crystal & symmetry & system & functional & remark & result \\
\hline
As1 Cu1 O1 Pd1 & P4/nmm & +1.5% isotropic strain within the (001) plane & PBEsol+DMFT & - & long-time d-shell moment in the paramagnet (maximum over sites) 0.399 μ_B; largest equal-time local magnetic moment of any d shell 0.858 μ_B; mass enhancement factor 1.851 \\
Cr3Pt5 & P4/mmm & on the lattice of V3Pt5 & PBEsol+DMFT & - & long-time d-shell moment in the paramagnet (maximum over sites) 3.088 μ_B; largest equal-time local magnetic moment of any d shell 3.447 μ_B \\
Sn1 Ti3 & Pm-3m & -2.4% isotropic strain within the (110) plane & PBEsol+DMFT & - & long-time d-shell moment in the paramagnet (maximum over sites) 0.380 μ_B; largest equal-time local magnetic moment of any d shell 1.701 μ_B; mass enhancement factor 1.329 \\
Al6 Co5 Ni1 & Cmmm & - & PBEsol+DMFT & - & long-time d-shell moment in the paramagnet (maximum over sites) 0.228 μ_B; largest equal-time local magnetic moment of any d shell 1.323 μ_B; mass enhancement factor 1.436 \\
Al4 Co1 Mn4 Rh7 & P-43m & - & PBEsol+DMFT & - & long-time d-shell moment in the paramagnet (maximum over sites) 3.770 μ_B; largest equal-time local magnetic moment of any d shell 3.905 μ_B \\
Mo3 S4 Se2 Te2 W1 & P3m1 & ordering with P3m1 symmetry, 0% of pairs unlike & PBEsol+DMFT & - & long-time d-shell moment in the paramagnet (maximum over sites) 0.024 μ_B; largest equal-time local magnetic moment of any d shell 1.757 μ_B; mass enhancement factor 1.010 \\
As2 Fe3 O8 & P-1 & +2% isotropic strain within the (001) plane & PBEsol+DMFT & - & long-time d-shell moment in the paramagnet (maximum over sites) 3.875 μ_B; largest equal-time local magnetic moment of any d shell 3.893 μ_B \\
Li1 Rh1 Se2 & P-3m1 & - & PBEsol+DMFT & - & long-time d-shell moment in the paramagnet (maximum over sites) 0.035 μ_B; largest equal-time local magnetic moment of any d shell 1.165 μ_B \\
Mo1 O8 Ru1 W1 & Cm & +0.75% isotropic strain within the (100) plane & PBEsol+DMFT & - & long-time d-shell moment in the paramagnet (maximum over sites) 0.337 μ_B; largest equal-time local magnetic moment of any d shell 1.582 μ_B; mass enhancement factor 1.263 \\
Fe1 Nb1 O6 Pb2 & Fm-3m & uniaxially strained by +0.8% along [110] & PBEsol+DMFT & not the ground state & long-time d-shell moment in the paramagnet (maximum over sites) 4.680 μ_B; largest equal-time local magnetic moment of any d shell 4.710 μ_B \\
Co5 Ir2 Pt3 & P3m1 & +2.25% isotropic strain within the (0001) plane & PBEsol+DMFT & - & long-time d-shell moment in the paramagnet (maximum over sites) 1.294 μ_B; largest equal-time local magnetic moment of any d shell 1.793 μ_B; mass enhancement factor 2.618 \\
Al2 Co1 Fe4 & R-3m & at 2 gigapascals & PBEsol+DMFT & - & long-time d-shell moment in the paramagnet (maximum over sites) 1.817 μ_B; largest equal-time local magnetic moment of any d shell 2.331 μ_B \\
C$_{4}$H$_{12}$Br$_{2}$CuN$_{20}$ & P4nc & - & PBEsol+DMFT & - & long-time d-shell moment in the paramagnet (maximum over sites) 0.741 μ_B; largest equal-time local magnetic moment of any d shell 0.880 μ_B \\
Sc1 Si4 Ti1 Zr4 & P4/m & - & PBEsol+DMFT & - & long-time d-shell moment in the paramagnet (maximum over sites) 0.372 μ_B; largest equal-time local magnetic moment of any d shell 1.650 μ_B; mass enhancement factor 1.076 \\
Co8 Mn4 Pb3 Sn1 & Pm-3m & uniaxially strained by +1.6% along [001] & PBEsol+DMFT & - & long-time d-shell moment in the paramagnet (maximum over sites) 3.636 μ_B; largest equal-time local magnetic moment of any d shell 3.767 μ_B \\
1T-vanadium(IV) sulfide & - & -1.5% isotropic strain within the (10-10) plane & PBEsol+DMFT & - & long-time d-shell moment in the paramagnet (maximum over sites) 0.346 μ_B; largest equal-time local magnetic moment of any d shell 1.817 μ_B; mass enhancement factor 1.345 \\
Co8Al & I4/mmm & - & PBEsol+DMFT & - & long-time d-shell moment in the paramagnet (maximum over sites) 0.668 μ_B; largest equal-time local magnetic moment of any d shell 1.562 μ_B; mass enhancement factor 2.023 \\
Cu4 Mn1 Sn1 & R3m & - & PBEsol+DMFT & - & long-time d-shell moment in the paramagnet (maximum over sites) 3.716 μ_B; largest equal-time local magnetic moment of any d shell 3.814 μ_B \\
RuPd3 & Pm-3m & - & PBEsol+DMFT & - & long-time d-shell moment in the paramagnet (maximum over sites) 0.953 μ_B; largest equal-time local magnetic moment of any d shell 1.846 μ_B; mass enhancement factor 1.656 \\
VS & Pnma & - & PBEsol+DMFT & - & long-time d-shell moment in the paramagnet (maximum over sites) 0.445 μ_B; largest equal-time local magnetic moment of any d shell 1.901 μ_B; mass enhancement factor 1.539 \\
Hf4Co2Cu & R-3m & - & PBEsol+DMFT & - & long-time d-shell moment in the paramagnet (maximum over sites) 0.231 μ_B; largest equal-time local magnetic moment of any d shell 1.454 μ_B; mass enhancement factor 1.161 \\
Ag1 Fe1 O4 & I-4 & ε$_{biax}$ = +1.6% in the (100) plane, all other strains zero & PBEsol+DMFT & - & long-time d-shell moment in the paramagnet (maximum over sites) 0.876 μ_B; largest equal-time local magnetic moment of any d shell 1.890 μ_B \\
Cu1 Mn1 Ti4 & P4/mmm & - & PBEsol+DMFT & - & long-time d-shell moment in the paramagnet (maximum over sites) 0.437 μ_B; largest equal-time local magnetic moment of any d shell 1.872 μ_B; mass enhancement factor 1.296 \\
Ge6 Nb1 V2 & C222 & -2.25% isotropic strain within the (010) plane & PBEsol+DMFT & - & long-time d-shell moment in the paramagnet (maximum over sites) 0.285 μ_B; largest equal-time local magnetic moment of any d shell 1.894 μ_B; mass enhancement factor 1.225 \\
Ti3NbRu3Co & Amm2 & - & PBEsol+DMFT & - & long-time d-shell moment in the paramagnet (maximum over sites) 0.807 μ_B; largest equal-time local magnetic moment of any d shell 1.728 μ_B; mass enhancement factor 1.734 \\
Ni1 Rh4 & R-3m & - & PBEsol+DMFT & - & long-time d-shell moment in the paramagnet (maximum over sites) 0.288 μ_B; largest equal-time local magnetic moment of any d shell 1.311 μ_B; mass enhancement factor 1.433 \\
As1 Cr2 Te6 & P-31m & in the unit cell of Cr$_{2}$SbTe$_{6}$ & PBEsol+DMFT & - & long-time d-shell moment in the paramagnet (maximum over sites) 3.078 μ_B; largest equal-time local magnetic moment of any d shell 3.358 μ_B \\
Al3 Nb2 Ni1 & R-3m & - & PBEsol+DMFT & - & long-time d-shell moment in the paramagnet (maximum over sites) 0.134 μ_B; largest equal-time local magnetic moment of any d shell 1.741 μ_B; mass enhancement factor 1.150 \\
Co1 Li1 N1 & Pmn2$_{1}$ & +4.5% isotropic strain within the (010) plane & PBEsol+DMFT & - & long-time d-shell moment in the paramagnet (maximum over sites) 0.361 μ_B; largest equal-time local magnetic moment of any d shell 1.621 μ_B; mass enhancement factor 1.555 \\
Al1 C3 Cr2 Hf2 & P6$_{3}$/mmc & - & PBEsol+DMFT & - & long-time d-shell moment in the paramagnet (maximum over sites) 1.104 μ_B; largest equal-time local magnetic moment of any d shell 2.196 μ_B; mass enhancement factor 2.197 \\
Co3 Ni1 & I4/mmm & at 2 gigapascals & PBEsol+DMFT & - & long-time d-shell moment in the paramagnet (maximum over sites) 0.807 μ_B; largest equal-time local magnetic moment of any d shell 1.620 μ_B; mass enhancement factor 2.272 \\
Fe1 Ir1 Pd6 & P4/mmm & - & PBEsol+DMFT & - & long-time d-shell moment in the paramagnet (maximum over sites) 2.962 μ_B; largest equal-time local magnetic moment of any d shell 3.072 μ_B \\